Simulation summary

PBE+D3 predicts that trigonal lithium hexafluorozirconate (remark: the highest polar mode's) has a TO phonon at Γ of 481 cm⁻¹.